Calculated properties

According to DFT-LDA, C5H10N10O2 in P-1, triclinic (pressure: 1 GPa) (remark: doubtful) has an electron band mass of 5.47 m_e.

At the GGA-PBEsol level, Ir3Co in Imm2, orthorhombic (moments aligned in the same direction) shows a magnetic moment per atom of 0.60 μB/atom.

According to GGA-PBEsol, AgAlSTe in I212121 has a heat of formation of -0.49 eV per atom.

At the GGA-PBEsol level, ordered Cd0.5Hg0.5S0.25Te0.75 in P3m1, trigonal shows a heat of formation of -0.26 eV per atom.